DFT results

When the reaction Ru(acac)3* → Ru(acac)2* + acac* on Ru(0001) precovered with 3.8 NH per nm² (1.59 nm² cell, acac: acetylacetonate) is calculated with harmonic transition-state theory on rev-vdW-DF2 (remark: this method missed its lab check on clean surfaces' barriers; the barrier may be too high, as the path starts above the reactants' lowest state; any barrier to entering the layer is left out; DFT didn't follow the whole path; may be too fast, as any rise to the separated fragments isn't counted), the base-10 logarithm of the reaction probability per incident gas molecule at 300 °C, if not blocked by the layer is 0.0.